Task: estimate the RPBE result for the (11-20) face of BeZnSe2 (No. 156) (3.9 Å film).
Answer: electron affinity 2.37 eV